Computed values

Compound, Space group, Case, Method, Remark, Result
quartz (SiO₂), P3₂21, "fluorine-nitrogen pair (Fᵢ–N_O), in its lowest form at each charge", hybrid DFT (HSE06), the supercell may bias an open shell's anisotropy; not checked against measurements, "shift of the defect formation energy on +1.5% hydrostatic volume change, q = -1, Fermi level pinned at the valence band maximum -92 meV; E_form(ε_biax = +2%) − E_form(ε_biax = 0), (001) plane, q = -1, E_F = E_V -260 meV; ΔE_form (-1% strain, uniaxial stress ∥ [100], q = -1, E_F at VBM, most stable orientation) 45 meV; ΔE_form (+1% strain, uniaxial stress ∥ [100], q = -1, E_F at VBM, most stable orientation) -93 meV"
monoclinic HfO₂, P2₁/c, "silicon-fluorine pair (Si_Hf–F_O), in its lowest form at each charge", hybrid DFT (HSE06), the supercell may bias an open shell's anisotropy; a charge isn't stable at this strain; not checked against measurements, "hydrostatic strain-induced shift in formation energy for charge state q = 0 at ΔV/V = +1.5% -37 meV; E_form(ε_biax = -2%) − E_form(ε_biax = 0), (001) plane, q = 0 -100 meV; E_form(ε_biax = +2%) − E_form(ε_biax = 0), (001) plane, q = 0 10 meV; formation energy change ΔE_form of the defect in charge state 0 (uniaxial stress ∥ [100], +1% strain) -13 meV"
anatase TiO₂, -, "substitutional cobalt impurity at the titanium site, in its lowest form at each charge", hybrid DFT (HSE06), an unsure charge correction; the supercell may bias an open shell's anisotropy; not checked against measurements, "shift of the defect formation energy on +1.5% hydrostatic volume change, q = -1, Fermi level pinned at the valence band maximum -17 meV; E_form(ε_biax = +2%) − E_form(ε_biax = 0), (001) plane, q = -1, E_F = E_V -186 meV; ΔE_form (+1% strain, uniaxial stress ∥ [100], q = -1, E_F at VBM, most stable orientation) -36 meV"
Ir, -, chromium substitutional, DFT (PBEsol), it may have changed its form; this method missed its lab check, formation energy change ΔE_form for a +1.5% hydrostatic change in cell volume 89 meV; change in defect formation energy at +2% biaxial strain in the (111) plane 155 meV
AlAs, -, "substitutional oxygen impurity at the arsenic site, in its lowest form at each charge", hybrid DFT (HSE06), not checked against measurements, hydrostatic strain-induced shift in formation energy for charge state q = 0 at ΔV/V = +1.5% 153 meV
CuAu-I ordered In₀.₅Ga₀.₅As, -, "arsenic-on-gallium antisite, an ordered alloy, in its lowest form at each charge", hybrid DFT (HSE06), a charge isn't stable at this strain; not checked against measurements, "hydrostatic strain-induced shift in formation energy for charge state q = 0 at ΔV/V = +1.5% -69 meV; E_form(ε_biax = +2%) − E_form(ε_biax = 0), (001) plane, q = 0 -142 meV"
zinc-blende InP, F-43m, "N on P's site next to interstitial H, in its lowest form at each charge", hybrid DFT (HSE06), a charge isn't stable at this strain, "hydrostatic strain-induced shift in formation energy for charge state q = 0 at ΔV/V = +1.5% 39 meV; change in defect formation energy at +2% biaxial strain in the (001) plane, most favorable orientation, charge state 0 35 meV"
cubic BN, -, "substitutional silicon impurity at the boron site, in its lowest form at each charge", hybrid DFT (HSE06), not checked against measurements, "shift of the defect formation energy on +1.5% hydrostatic volume change, q = -1, Fermi level pinned at the valence band maximum -389 meV; ΔE_form (-1% strain, uniaxial stress ∥ [110], q = -1, E_F at VBM, most stable orientation) 78 meV; ΔE_form (+1% strain, uniaxial stress ∥ [110], q = -1, E_F at VBM, most stable orientation) -327 meV"